Computed values

When orthorhombic nickel monosilicide (Pnma, no. 62) (12 GPa) is calculated with PBE, the electronic density of states near the Fermi level (within about 0.2 eV) is 0.244 states/eV per atom.

We ran HSEsol on Sc2SnSiO7 (Cm, no. 8) and found that its computed energy band gap is 5.67 eV.

We ran PBE on Heusler LiAg2Sn and found that its electronic density of states near the Fermi level (within about 0.2 eV) is 0.231 states/eV per atom and its mean Fermi speed is 11.97 10⁵ m/s.

We ran PET-OMAD-S (machine-learned potential) on wurtzite GaSb (P63mc) (-3% biaxial strain in the (10-10) plane) and found that its mean atomic volume is 27.4 Å^3/atom.

When PbZnI4 (P3m1) (+2.4% biaxial strain in the (0001) plane) is calculated with GLLB-SC, the electron effective mass is 0.54 m₀.

We ran PBE on TiSiO4 (Cmmm) and found that its unit cell dimension a is 6.296 Å, its b is 6.360 Å, its lattice constant c is 2.805 Å, its ρ_calc is 4.138 g/cm³ and its average nearest-neighbour interatomic distance is 1.840 Å.

We ran PBEsol on rhombohedral KNbO3 (R3m) (-2% uniaxial strain along [11-20]) (remark: doubtful) and found that its hole effective mass (harmonic mean over directions) is 1.481 m₀.

When PtIrAgCu (P3m1, no. 156) is calculated with LDA (remark: doubtful), the magnetic moment per atom is 0.00 μB/atom.